Computed values

PW6B95-D3(BJ)//ωB97X-D3(BJ) gives the gas-phase ligand exchange Ir(hfac)(CO)2 + AlH3 → IrH(CO)2 + AlH2(hfac) (hfac: hexafluoroacetylacetonate) (remark: not checked against measurements) a reaction enthalpy ΔHr (298 K) of -62.7 kJ/mol.
r²SCAN-D4//ωB97X-D3(BJ) predicts that the gas-phase reaction SiCl3(CH2CH2CH3) + SiH3NHSiH3 → SiCl2(N(SiH3)2)(CH2CH2CH3) + HCl (second reactant: a molecular model of an imide bridge; surface modeled: silicon nitride) (remark: not checked against measurements) has a reaction enthalpy ΔHr (298 K) of 18.6 kJ/mol.
ωB97M(2)//PBE0-D3(BJ) gives the gas-phase reaction TiCl4 + H2O → TiCl3(OH) + HCl (remark: not checked against measurements) a ΔrH(298 K) of 12.1 kJ/mol.
ωB97M-V//PBE0-D3(BJ) predicts that the gas-phase reaction ZnH(OEt) → ZnH2 + MeCHO (remark: not checked against measurements) has a ΔrH(298 K) of 101.1 kJ/mol, a ΔrG (298 K, 1 bar) of 62 kJ/mol, a ΔrG (500 K, 1 bar) of 33 kJ/mol and a ΔrG (700 K, 1 bar) of 5 kJ/mol.
PBE0-D3(BJ) gives the gas-phase reaction SiF3(NEt2) → SiHF3 + EtN=CHMe (remark: not checked against measurements) a ΔrH(298 K) of 155.2 kJ/mol and a ΔS(298 K, 1 bar) for the reaction of 169 J/(mol K).
ωB97M-V//PBE0-D3(BJ) gives the gas-phase reaction AlH3(N(CH3)3) → AlH2(N(CH3)3) + H (remark: not checked against measurements) a heat of reaction, ΔH, at 298 K of 381.0 kJ/mol.
ωB97M-V//PBE0-D3(BJ) predicts that the gas-phase reaction SnCl3(NHtBu) → SnCl3(NH2) + Me2C=CH2 (remark: not checked against measurements) has a ΔrH(298 K) of 72.2 kJ/mol, a ΔrG (298 K, 1 bar) of 14 kJ/mol, a ΔrG (500 K, 1 bar) of -27 kJ/mol and a ΔrG (700 K, 1 bar) of -67 kJ/mol.
CCSD(T)//PBE0-D3(BJ) gives the gas-phase reaction Si(OMe)3(OiPr) → SiH(OMe)3 + Me2CO (remark: not checked against measurements) a ΔrH(298 K) of 175.7 kJ/mol.
ωB97M-V//PBE0-D3(BJ) predicts that the gas-phase reaction ZrCp2Cl2 + HF → ZrCp2FCl + HCl (remark: not checked against measurements) has a ΔrH(298 K) of -10.4 kJ/mol, a ΔrG (298 K, 1 bar) of -14 kJ/mol, a ΔrG (500 K, 1 bar) of -17 kJ/mol and a ΔrG (700 K, 1 bar) of -19 kJ/mol.
ωB97M-V//ωB97X-D3(BJ) predicts that the gas-phase reaction C6H5NH2 + cyclo[CH2SiH2CH2SiH2] → C6H5NHSiH2CH2SiH2CH3 (second reactant: a molecular model of a carbosilane ring of two Si; surface modeled: a low-k organosilicate) (remark: not checked against measurements) has a reaction enthalpy ΔHr (298 K) of -142.1 kJ/mol, a ΔG_rxn (100 °C, 1 bar) of -83.8 kJ/mol, a ΔG_rxn (200 °C, 1 bar) of -67.0 kJ/mol, a ΔG_rxn (300 °C, 1 bar) of -50.0 kJ/mol and a ΔG_rxn (400 °C, 1 bar) of -33.1 kJ/mol.
optB88-vdW//PBE0-D3(BJ) gives the gas-phase reaction Zn(C2H5)Br → Zn(C2H5) + Br (remark: not checked against measurements) a heat of reaction, ΔH, at 298 K of 374.2 kJ/mol.
ωB97M(2)//PBE0-D3(BJ) gives the gas-phase reaction MoF3 → MoF2 + F a heat of reaction, ΔH, at 298 K of 527.7 kJ/mol.
ωB97M-V//ωB97X-D3(BJ) predicts that the gas-phase protolysis Pt(CH2CHCH2)2 + N2H4 → Pt(CH2CHCH2)(NH2NH) + CH3CHCH2 (remark: this method missed its lab check on transition metals' reaction enthalpies) has a reaction enthalpy ΔHr (298 K) of 37.6 kJ/mol, a ΔG_rxn (100 °C, 1 bar) of 29.5 kJ/mol, a ΔG_rxn (200 °C, 1 bar) of 27.3 kJ/mol, a ΔG_rxn (300 °C, 1 bar) of 25.1 kJ/mol and a ΔG_rxn (400 °C, 1 bar) of 22.9 kJ/mol.
PBE0-D3(BJ)//ωB97X-D3(BJ) predicts that the homogeneous gas reaction NbF₅ + SiCl₂ → Nb(SiCl₂F)F₄ (bond insertion) (remark: the same calculation in ωB97M-V missed its lab check on transition metals' reaction enthalpies) has a reaction enthalpy ΔHr (298 K) of -126.7 kJ/mol.
PBE0-D3(BJ) predicts that the gas-phase reaction Co(Me-amd)2 → CoH(Me-amd) + CH3NC(CH3)NCH2 (Me-amd: N,N'-dimethylacetamidinate) (remark: not checked against measurements; a ground state's spin is unsure) has a heat of reaction, ΔH, at 298 K of 273.3 kJ/mol and a reaction entropy change, ΔSr, at 298 K and 1 bar of 187 J/(mol K).
ωB97M-V//PBE0-D3(BJ) gives the gas-phase reaction Mg(NEt2)2 → Mg(NHEt)(NEt2) + C2H4 (remark: not checked against measurements) a ΔrH(298 K) of 83.8 kJ/mol, a ΔrG (298 K, 1 bar) of 31 kJ/mol, a ΔrG (500 K, 1 bar) of -6 kJ/mol and a ΔrG (700 K, 1 bar) of -43 kJ/mol.
RPBE//PBE0-D3(BJ) predicts that the gas-phase reaction AlH2Cl → AlH + HCl (remark: the same calculation in ωB97M-V missed its lab check) has a heat of reaction, ΔH, at 298 K of 254.4 kJ/mol.
PW6B95-D3(BJ)//ωB97X-D3(BJ) gives the gas-phase reaction MoOF4 + SiH3OH → Mo(OSiH3)(OH)F4 (second reactant: a molecular model of a lone silanol, in its smallest model; surface modeled: silica) (remark: not checked against measurements) a reaction enthalpy ΔHr (298 K) of 11.9 kJ/mol.
r²SCAN+rVV10//PBE0-D3(BJ) predicts that the gas-phase reaction Pt(acac)2 → Pt(acac)(CH3) + CH3C(O)CHCO (acac: acetylacetonate) (remark: not checked against measurements) has a heat of reaction, ΔH, at 298 K of 314.5 kJ/mol.
ωB97M-V//ωB97X-D3(BJ) gives the gas-phase oxidative addition of H₂O to Co(CH₂CHCH₂)(CO)₂ to form CoH(CH₂CHCH₂)(OH)(CO)₂ (remark: this method missed its lab check on transition metals' reaction enthalpies; a species has a lower, rearranged form) a reaction enthalpy ΔHr (298 K) of 84.5 kJ/mol, a ΔG_rxn (100 °C, 1 bar) of 142.3 kJ/mol, a ΔG_rxn (200 °C, 1 bar) of 157.4 kJ/mol, a ΔG_rxn (300 °C, 1 bar) of 172.4 kJ/mol and a ΔG_rxn (400 °C, 1 bar) of 187.0 kJ/mol.
rev-vdW-DF2//PBE0-D3(BJ) predicts that the gas-phase reaction AlH(CH3)2 → Al(CH2)(CH3) + H2 (remark: not checked against measurements) has a heat of reaction, ΔH, at 298 K of 249.9 kJ/mol.
optB88-vdW//PBE0-D3(BJ) gives the gas-phase reaction AlH2(acac) → AlH(acac) + H (acac: acetylacetonate) (remark: not checked against measurements) a heat of reaction, ΔH, at 298 K of 342.9 kJ/mol.
CCSD(T)//PBE0-D3(BJ) gives the gas-phase reaction cyclo[CH(CH2CH3)CH2CH2CH2CH2CH2] → cyclo[CH2CH2CH2CH2CH2CH] + C2H5 a heat of reaction, ΔH, at 298 K of 365.6 kJ/mol.
r²SCAN-D4//ωB97X-D3(BJ) gives the gas-phase reaction SiCl3(CH2CH2CH3) + Si(O)(OSiH3)3 → SiCl3(CHCH2CH3) + Si(OH)(OSiH3)3 (second reactant: a molecular model of a non-bridging oxygen, which is an Si-O radical; surface modeled: silica) (remark: not checked against measurements) a reaction enthalpy ΔHr (298 K) of -101.9 kJ/mol.
ωB97M-V//PBE0-D3(BJ) predicts that the gas-phase reaction ZnH2 → Zn + H2 (remark: not checked against measurements) has a ΔrH(298 K) of -6.3 kJ/mol, a ΔrG (298 K, 1 bar) of -33 kJ/mol, a ΔrG (500 K, 1 bar) of -52 kJ/mol and a ΔrG (700 K, 1 bar) of -72 kJ/mol.
PBE0-D3(BJ) predicts that the gas-phase reaction Mo(NtBu)2(StBu)2 + NH3 → Mo(NtBu)2(NH2)(StBu) + tBuSH (remark: not checked against measurements) has a ΔrH(298 K) of 56.9 kJ/mol and a ΔS(298 K, 1 bar) for the reaction of 50 J/(mol K).
ωB97M(2)//PBE0-D3(BJ) predicts that the gas-phase reaction SiH3F → SiHF + H2 (remark: not checked against measurements) has a heat of reaction, ΔH, at 298 K of 201.6 kJ/mol.
PBE0-D3(BJ) predicts that the gas-phase reaction Ti(MeCp)(OiPr)3 → Ti(MeCp)H(OiPr)2 + Me2CO (remark: not checked against measurements) has a ΔrH(298 K) of 183.4 kJ/mol and a ΔS(298 K, 1 bar) for the reaction of 186 J/(mol K).
CCSD(T)//ωB97X-D3(BJ) predicts that the vapor-phase conversion of TaF₅ and AlH(CH₃)₂ into TaHF₄ and Al(CH₃)₂F by exchange of ligands (remark: not checked against measurements) has a reaction enthalpy ΔHr (298 K) of -26.4 kJ/mol.
r²SCAN+rVV10//PBE0-D3(BJ) gives the gas-phase reaction AlH(CH3)F → AlF + CH4 (remark: not checked against measurements) a heat of reaction, ΔH, at 298 K of 68.8 kJ/mol.
ωB97M(2)//PBE0-D3(BJ) gives the gas-phase reaction Mo(EtCp)2H2 + NH3 → Mo(EtCp)H2(NH2) + EtCpH (remark: not checked against measurements) a ΔrH(298 K) of 245.0 kJ/mol.
RPBE//PBE0-D3(BJ) predicts that the gas-phase reaction Al(CH3CH(CH3)O)(C2H5)2 → Al(CH3CH(CH3)O)(C2H5)(CH2) + CH3 (remark: not checked against measurements) has a heat of reaction, ΔH, at 298 K of 309.4 kJ/mol.